First-principles data

1. Y2AsSb (P63/mmc): HSE06 hybrid DFT density of electronic states g(E) within roughly 0.4 eV on either side of the Fermi level 0.118 states/eV per atom
2. Au<sub>8</sub>Zn<sub>2</sub>Al (#12): r²SCAN+SOC density of electronic states g(E) within roughly 0.4 eV on either side of the Fermi level 0.264 states/eV per atom
3. InCuSbO4 (Imma, no. 74): DFT (PBEsol) density of electronic states g(E) within roughly 0.4 eV on either side of the Fermi level 0.311 states/eV per atom
4. TiMo3Se6Te2 (Imm2), +2.25% biaxial strain in the (010) plane, other dimensions held: r²SCAN+D3(BJ) density of electronic states g(E) within roughly 0.4 eV on either side of the Fermi level 0.410 states/eV per atom, energy relative to the unstrained structure 11.90 meV per atom, avg. in-plane stress (+ = tension) 3.903 GPa